Calculated properties

At the r2SCAN on HSE06 geometries level, Ca replacing Al (Ca_Al) in sapphire (aluminum oxide) (charge +2, spin 3/2, about C3 symmetry, nucleus: Al with 6 O at 1.80 to 2.04 Å, 2.0 Å from the atom with the most spin, mean of 3 alike) (remark: the ground state is unsure) shows a quadrupole coupling constant C_Q(²⁷Al) of 5.12 MHz and an atomic spin population (Voronoi partitioning) of -0.006 electrons.
At the G0W0@ωB97X-D3(BJ)//ωB97X-D3(BJ) level, gaseous InMe2(OSiMe3) (name: dimethyl(trimethylsiloxo)indium) shows an IE of occupied level 1, numbered from the top with degenerate levels merged of 9.5 eV.
At the r2SCAN level, an O atom (bonded to 1 In and 3 Zn; 3.42 Å from the defect) at interstitial H (charge -1; as a hydroxyl; nearest metals Zn at 2.5 Å, Zn at 2.5 Å, In at 2.7 Å, Zn at 2.7 Å and Zn at 2.8 Å) in amorphous indium gallium zinc oxide with an atomic ratio of In:Ga:Zn = 1:1:4 (remark: such values missed their lab check; a learned potential made the glass; metals trap two of the electrons, and in HSE06 such forms are almost never as stable as charge +1; includes a lasting rearrangement of the glass) shows a ¹⁷O quadrupolar coupling constant C_Q of -1.56 MHz and an EFG asymmetry parameter η of 0.68.
At the HSE06 on r2SCAN geometries level, heavily aluminum-doped ZnSe (F-43m, 1.4×10²¹ dopant atoms/cm³ on 6.25% of the zinc sites) (periodically repeated neutral dopants, lattice constants fixed at the undoped r2SCAN values, no SOC) (remark: not checked against measurements) shows a free-electron density normalized to the dopant density (n/N_dop) of 1 and a computed bandgap of the undoped material of 2.377 eV.
According to r2SCAN + harmonic transition-state theory, Bᵢ migration in AuAl₂ (purple plague) (Fm-3m) (stable configuration: substitutional B on the Au sublattice plus the ejected Au atom) (remark: not checked against measurements; the lowest interstitial has a host atom off its site, which may take a high barrier to reach; the barrier differs much at the rougher settings that chose the path; most of the impurity would be trapped at vacancies, so a measured diffusivity would be lower) has a log₁₀[D(100 °C)/(m² s⁻¹)] of -13.9, a log₁₀[D(400 °C)/(m² s⁻¹)] of -10.4, a log₁₀[D(800 °C)/(m² s⁻¹)] of -8.9, an apparent activation energy of the diffusion coefficient at 400 °C of 0.56 eV and a log10 of the diffusion pre-exponential factor D_0 (m²/s) at 400 °C of -6.2.
At the r2SCAN level, the hydrogen interstitial (H_i) in the vicinity of the bixbyite In₂O₃(001)–amorphous Al₂O₃ interface (on the a-Al₂O₃ side, 1.2 Å from interface 1, bonds: 1 O at charge +1, 2 In at charge -1) (remark: one site in one model; one charge is only metastable; its depth differs with its charge; the same calculation in HSE06 missed its lab check) shows an ε(+1/-1) above E_V of bixbyite In₂O₃ of 2.97 eV.
At the r2SCAN level, interstitial C near the interface of Al2O3 on 4H-SiC(0001) (2.8 Å into the amorphous Al2O3 from interface 1, the Si face, (0001), of 4H-SiC against Al2O3, bonded to 1 Al + 2 O at charge +2, bonded to 2 Al + 1 H + 1 O at charge -2, Fermi level at the VBM of 4H-SiC, against graphite) (remark: one site in one model; its depth differs with its charge; not checked against measurements) shows a ΔE_f, charge state +2 of 2.99 eV.
According to PBE0-D3(BJ)/SMD//B3LYP-D4, the aqueous cleavage of the Ga-O bond of Ga(OH)2(H2O)-OSn(OH)3 (a cluster model of an oxide of In, Ga, Zn or Sn, such as IGZO or ITO) by OH⁻ (1 M etchant, +3 explicit H2O, hydrolytic cleavage) (remark: this method missed its lab check; includes the metal's uptake of water; the metal may hold too few waters; forms with a further bridge, which can be much lower, were left out) has a product-complex free energy at 25 °C, referenced to the free reactants of -90.0 kJ/mol.
At the rev-vdW-DF2 level, the surface step NH₂* + O* → NH* + OH* on the Hf/N-terminated (100) face of HfN shows a N-H bond length in the transition state (breaking bond) of 1.38 Å, a transition-state H–O distance for the bond being formed of 1.20 Å, a TS imaginary mode frequency with a frozen slab (absolute value) of 1117 cm^-1, a q_ads(TS), net Bader charge of -1.67 e and a change in forward activation energy on including zero-point energy of -0.17 eV.
At the HSE06 on r2SCAN geometries level, an O atom (neighbours Ga at 1.95 Å (which has 5 O), Ga at 1.99 Å (6 O), In at 2.13 Å (6 O), Ga at 2.34 Å (5 O); 2.4 Å from the defect) at interstitial H (charge -1; as H on metal; nearest metals Ga at 1.7 Å, Ga at 1.9 Å, In at 3.3 Å, Ga at 3.4 Å and Ga at 3.4 Å) in amorphous ternary oxide containing indium and gallium in a mole ratio of 1 to 2 (remark: such values missed their lab check; a learned potential made the glass; usually not the lowest form at this charge) shows a ¹⁷O quadrupolar coupling constant C_Q of 1.74 MHz and an EFG asymmetry parameter η of 0.60.
According to PBEsol ΔSCF on r2SCAN+rVV10 geometries, a C atom (in CH3Ga; bonded to 3 H and Ga) of the adsorbed product of the step O-H* + O-GaMe2* → (O)2GaMe* + CH4 (earlier: GaMe3 binds at O-H and loses Me as CH4) on amorphous InGaZnO4 with 6.9 OH per nm² (coverage 0.86 per nm²) (remark: not checked against measurements; one small patch, and a learned potential made the glass; the surface is metastable, as it has a lower form; the product may have lower forms) has a C 1s binding energy shift with respect to C bound to 3 H and one Ga in gaseous trimethylgallium of -0.95 eV.
At the RPBE//r2SCAN+rVV10 level, the reaction H(g) → H(surface) on 1L MoS₂, adsorbed hydrogen at an areal density of 8.6 atoms/nm² (periodic surface cell, 1.40 nm² in area) (remark: not checked against measurements; a rebuilt layer, which a real surface needn't reach; its electronic state is in doubt) shows a coverage-averaged reaction energy, 0 → this coverage of -1.31 eV.
According to r2SCAN, In2O3 (Ia-3) with Mn on 3.12% of the In sites (9.5×10²⁰ cm⁻³) (periodic array of neutral dopants, site beside 6 O, at the undoped r2SCAN lattice, site symmetry 2, no spin-orbit coupling) (remark: not checked against measurements; another form is close in energy, and other methods may prefer it; one dopant per cell can't show mixed charge states) has a number of free carriers per dopant atom in the host bands of 0.00.
According to DD-PBE0 on HSE06 geometries, B on Ga's site next to Fe on Ga's site in wurtzite GaN (P63mc) (charge 0, spin 5/2, about C1 symmetry, nucleus: Ga with 4 N at 1.95 to 1.96 Å, 3.22 Å from the atom with the most spin) (remark: the isotropic part lacks core polarization) has an isotropic hyperfine parameter a(⁶⁹Ga) of 7.13 MHz and a ⁶⁹Ga anisotropic hyperfine parameter b (A∥ = a + 2b) of 0.98 MHz.
According to rev-vdW-DF2//r2SCAN+rVV10, the reaction O-H* + O-AlBr2* → (O)2AlBr* + HBr (later ligand exchange; following O-H* + AlBr3 → O-AlBr2* + HBr; the grafted Al is bonded to one O and one OH of the surface) on amorphous SiO₂ with a surface OH concentration of 4.1 per nm² (slab model with a 1.45 nm² lateral cell) (remark: not checked against measurements; one patch of a glass that a learned potential made) has a ΔE_r at the best site identified, products at infinite separation of 1.32 eV.
At the r2SCAN+rVV10 with HSE06 band edges level, a Li interstitial (Liᵢ) in B3 aluminum antimonide (remark: a lower state may be missing) shows a q_max (stable charge states) of 1 e and a lower limit of the stable charge states of 0.00 e.
At the r2SCAN+rVV10//rev-vdW-DF2 level, the loss of CO from adsorbed Ir(acac)(CO), giving Ir(acac)* and CO*, on Ir(100) (acac: acetylacetonate) (remark: the same calculation in rev-vdW-DF2 missed its lab check) shows an activation energy from the adsorbed reactant of 0.32 eV.
At the r2SCAN level, Ni replacing Mo (Ni_Mo) in Mo₃Si (trimolybdenum silicide) (Pm-3n) (remark: not checked against measurements) shows a dissolution energy of Ni with elemental bulk Ni and Mo as reference states of 1.34 eV.
At the HSE06-D3//r2SCAN+rVV10 level, Br₂ on clean monoclinic ZrO₂(-111) (molecularly adsorbed at 0.75 per nm²) (remark: not checked against measurements; at best metastable, as a reacted form is lower in r2SCAN+rVV10) shows a ΔE_ads (negative means binding) of -0.89 eV.
According to r2SCAN+rVV10, initially bare ZrN(100), after adsorbing 2.4 H per nm² (0.84 nm² cell) has a number of severed backbonds in the slab cell of 0.
According to RPBE//rev-vdW-DF2, the bond-breaking step CH₂CCHCC* → CH₂CCH* + C2* on η2-CuAl(001) (b < c < a) terminated in Al/Cu (remark: the surface itself rearranges) has an activation energy from the adsorbed reactant of 1.94 eV.
At the RPBE//rev-vdW-DF2 level, the reaction Ni(CO)3* → Ni(CO)2* + CO* on Al-terminated Ni2Al3(10-11) (remark: a bond is so stretched that an adsorbate may be little more than its pieces) shows an activation energy from the adsorbed reactant of 0.19 eV.
At the CCSD(T)//ωB97X-D3(BJ) level, the gas-phase dissociative ionization e⁻ + IrMe(CO)3 → Ir(CO)3 + CH3⁺ + 2 e⁻ (remark: not checked against measurements) shows a thermochemical threshold at 0 K of 12.67 eV.
According to HSE06, an O interstitial near where Al₂SiO₅ meets the (0001) face of GaN (depth 1.3 Å in a-Al₂SiO₅ from interface 2 (N-face GaN (000-1) against Al₂SiO₅), coordinated by 2 Al and 1 Si at q = +2, by 3 Al at q = -2) (remark: one site in one model; the defect moves or rebonds away from this site) has an integrated spin density in charge state +1 of 1 μ_B, a minimum bond length at the O atom (O–Si bond), charge state +1 of 1.606 Å, a q_IAO(O), charge state +1 of -0.89 e and a maximum on-site spin moment from Hirshfeld partitioning, on N, charge state +1 of 0.33 μ_B.
According to PBEsol ΔSCF on r2SCAN+rVV10 geometries, a Mo atom (bonded to 2 O and 2 Cl, and to 2 Pt of the surface) of intact adsorbed MoO2Cl2 on bare Pt(111) slab (coverage 0.94 × 10¹⁴ cm⁻²) (remark: its lab check passed, but had no case like this; partly dissociated, with a bond stretched by over 18%; its calibration, in a metal, may not carry over; less sure for a transition metal in a compound) has a Mo 3d5/2 binding energy (referenced to the Fermi level, calibrated to one measured line) of 229.57 eV.
According to PBEsol on HSE06 geometries, Rh replacing Si (Rh_Si) in 3C-silicon carbide (3C polytype, charge 0, spin 1/2, about C3v symmetry, nucleus: Si with 4 C at 1.86 to 1.89 Å, 3.12 Å from the atom with the most spin, mean of 3 alike) has an atomic spin population (Voronoi partitioning) of 0.018 electrons.
According to PBEsol ΔSCF on r2SCAN+rVV10 geometries, a surface O atom (bonded to 2 Hf, and to N of the adsorbate; accepting an H bond from O; 0.2 Å below the adsorbate-free surface's top heavy atom) beside reacted NF3 (split into NO (with O from the slab, on O) and 3 × F (on Hf)) on monoclinic HfO₂(001) hydroxylated to 7.6 bridged OH groups/nm² (coverage 0.95 × 10¹⁴ cm⁻²) (remark: its lab check passed, but had no case like this; other products may be lower; less sure, as electrons probably drifted into a level that the hole pulls down) has an E_B(O 1s) (adsorbate-free surface E_vac = 0, calibrated to one experimental line) of 536.82 eV and a ΔBE(O 1s) vs. the substrate peak of 1.42 eV.
According to HISS, an unbroken Si–O bond near the interface of nitrided SiO₂ on (001) silicon (0.9 Å into the amorphous SiO2 from interface 1, total charge 0, reaction: among the atoms of Si-O + H2O, a step that breaks O-H and forms Si-O and O-H) (remark: one path at one site in one model; a more direct path may be much lower; a higher saddle may be missing; the reactants have a lower arrangement; not checked against measurements) has an activation barrier in the forward direction of 2.24 eV.
According to r2SCAN+rVV10//rev-vdW-DF2, the reaction Al(CH3CH(CH2)CH3)* + H* → Al* + CH3CH(CH3)CH3* on Al/Cu-terminated θ-CuAl2(101) (remark: this method puts whole depositions too far uphill) has a reaction energy at infinite separation of the adsorbed species of 0.00 eV.
According to r2SCAN+rVV10 + harmonic transition-state theory on rescaled rev-vdW-DF2 geometries and vibrations, outward diffusion of N at the Si-terminated ZrSi2(021) surface (axes c < a < b, the most weakly bound atom of an adsorbed layer of 4.9 N atoms/nm² (3 per cell), with the others left on the surface, from its most stable site 2.58 to 5.16 Å deep to that up to 2.58 Å deep) (remark: not checked against measurements; a lower route may have been missed) has a decimal logarithm of the rate constant k in reciprocal seconds at 200 °C of 7.0, a decimal logarithm of the rate constant k in reciprocal seconds at 300 °C of 8.0 and a decimal logarithm of the rate constant k in reciprocal seconds at 400 °C of 8.8.
According to HSE06-D3(BJ)//r2SCAN+rVV10, the reaction CCl4(g) → CCl3* + Cl* (dissociative adsorption; CCl3 goes to the P atom and Cl to the In atom) at the two atoms of one dimer (bare In and bare P) on clean InP(001)-(2×4) with surface heterodimers (slab model with a 2.77 nm² lateral cell) (remark: r2SCAN+rVV10 missed its lab check on barriers) has an activation barrier relative to the adsorbed state of 0.60 eV, a TS energy vs. separated reactants of 0.10 eV, an activation energy for the back reaction of 2.66 eV and an effective energy barrier (largest climb from any state to any later state on the path) of 0.60 eV.
According to PBEsol, the band of the C-O stretch of O bonded to C and two W (the lower in wavenumber of 2 such; one mode per cell) at the reacting site after the step Mo(CO)6 → Mo(CO)5* + CO* on bare tungsten (110) substrate (computational cell 1.1 nm² in area) (remark: not checked against measurements; the product may have lower forms) has an out-of-plane IR intensity per cell of 0.5 km/mol.